Calculated properties

WC gives B4N3P (Amm2) an effective mass of electrons of 0.33 mₑ.
DFT-PBEsol predicts that Ba2GdSbO6 double perovskite has an effective mass of electrons of 0.36 mₑ.
PBEsol+D3(BJ) predicts that trigonal SiSe2 (silicon diselenide) (P-3m1) ((0001) in-plane biaxial strain of +2.25%, no out-of-plane cell relaxation) has an effective mass of electrons of 0.34 mₑ.
GLLB-SC gives tetragonal FeGa3 (iron trigallide) (P42/mnm) (sheared by +4.5% between the [100] and [001] axes) an effective mass of electrons of 1.14 mₑ.